formula	space group	system	method	remark	result
Ga2GeSe	I-42d	B on Ge's site	hybrid DFT (HSE06)	-	ε(0/−1) − E$_{v}$ 0.03 eV; E$_{c}$ − ε(0/−1) 1.17 eV
Bi4SeS5	C2/m	(001) surface, ending in half a plane of S over S and Bi, from the bulk band edges	hybrid DFT (HSE06)	-	ionization potential (IP) 6.19 eV
rutile titanium(IV) oxide	-	interstitial sodium ($\mathrm{Na_{i}}$) diffusion, 1+ charge state	DFT (r2SCAN)	-	[0 0 1] migration barrier 0.16 eV; upper bound to the energy barrier for migration in three dimensions 1.08 eV
Sr$_{0.25}$Ca$_{0.75}$SnO$_{3}$	Pnma	random substitutional alloy	DFT (r2SCAN)	-	average Ca–O bond length 2.55 Å; average Sr–O bond length 2.63 Å
stannite Cu2CdSiTe4	I-42m	-	r2SCAN+rVV10	-	mean atomic volume 27.6 Å³ per atom
TiAl$_{4}$O$_{8}$	C2/m	$\mathrm{V_{Al}}$ center, 4i site at (0.46, 0, 0.29), under the growth conditions most favorable for the defect	r2SCAN with HSE06 band edges	-	formation energy at the VBM for charge state +3 2.51 eV; formation energy at the VBM for charge state -2 7.79 eV; formation energy at the VBM for charge state -3 9.86 eV
Ga$_{4}$Mn	Im-3m	V as a dilute alloying solute	DFT (r2SCAN)	it replaces Mn; with a chemical potential of -0.7 eV for the replaced atom	enthalpy of solution from the pure element -0.95 eV
Cd$_{2}$SeS	P-4m2	$\mathrm{V_{Cd}}$ center, under the most favorable growth conditions for the defect	r2SCAN+rVV10 with HSE06 band edges	-	defect formation energy with E$_{F}$ halfway between the VBM and CBM 1.90 eV
K$_{3}$P (tripotassium phosphide)	P6$_{3}$/mmc	(10-11) surface, top layer K, then 2 K, from the bulk band edges	hybrid DFT (HSE06)	-	ionization potential (IP) 2.09 eV
Pt$_{2}$Pd$_{2}$Co(103)	I4/mmm	top layer Pd, then Pt	DFT (r2SCAN)	-	isotropic part of the surface stress tensor (positive for tension) 1.9 N/m
SbOF3	P-1	(010) surface, ending in 2 F over Sb, from the bulk band edges	hybrid DFT (HSE06)	-	ionization potential (IP) 10.98 eV
monoclinic ZrO2	P21/c	Ca on Zr's site next to Y on Zr's site	hybrid DFT (HSE06)	-	pairing energy (E$_{F}$ = E$_{v}$ + E$_{g}$/2, positive = bound) -0.31 eV; pairing energy (n-type limit, E$_{F}$ = E$_{c}$, positive = bound) -0.31 eV